ωB97M-V/SMD//B3LYP-D4 with no outer waters gives the aqueous conversion of [VO2Cl2]⁻ (tetrahedral, singlet) to [VO2Cl2(H2O)2]⁻ (octahedral, singlet) (equation balanced using liquid H2O) (remark: not checked against measurements) a standard Gibbs free energy change at 25 °C of 33.2 kJ mol⁻¹. r2SCAN meta-GGA gives Ca substituting for Zr (Ca_{Zr}) in baddeleyite (zirconia) (in the q = -2 charge state) a Zr Bader charge (mean of 2 atoms, 3.5 Å from defect centre) of 2.66 e, a Bader charge on a single O atom at 3.6 Å from the defect centre of -1.30 e and a Bader charge on a single Zr atom at 3.9 Å from the defect centre of 2.63 e.